Calculated properties

Task: estimate the r²SCAN result for wolframite-type ScNbO4 (-1% (001) biaxial strain).
Answer: lattice parameter along the a axis 4.780 angstrom, length of lattice vector b 5.638 angstrom, length of lattice vector c 5.144 angstrom, density ρ 4.838 g cm⁻³, average nearest-neighbor distance 1.941 angstrom and shortest center-to-vertex distance in the O coordination polyhedron 1.878 angstrom

Q: What does GGA-PBEsol give for Sr2TiCoO6 (No. 123) (+4.5% axial strain in the [001] direction)?
A: The theoretical band gap is 0.00 eV.

Task: estimate the PET-OMat-S (machine-learned potential) result for MnFePdCo (P4mm).
Answer: Voigt–Reuss–Hill shear modulus 51.15 GPa, aggregate Young's modulus Y (VRH) 138.6 GPa, Voigt-Reuss-Hill Poisson ratio ν_VRH 0.355, isotropic aggregate VP 5.130 km/s, speed of sound (shear waves, polycrystal) 2.432 km/s and ΘD (elastic) 344.2 K

Task: estimate the HSE result for wurtzite AlP (P63mc) (+3% uniaxial strain along [11-20]).
Answer: theoretical minimum direct band gap 2.910 eV
Measurements on unstrained AlP (F-43m) find a smallest direct gap of 3.6 eV (298 K, at zone centre).

Q: What does GGA-PBEsol give for PtGeSeTe (No. 123)?
A: The average Fermi velocity is 9.595 10⁵ m/s.

Q: What does GGA-PBEsol give for LiScSTe (No. 25) (remark: without LO-TO splitting)?
A: The highest optical phonon frequency at Γ is 414 cm⁻¹.

Task: estimate the rSCAN result for a nanosheet of VSe2 (biaxial in-plane strain ε = +1%).
Answer: EA 5.43 eV

Q: What does GGA-PBEsol give for Pb2LaNbO6 (No. 123)?
A: The E_form is -1.96 eV atom⁻¹.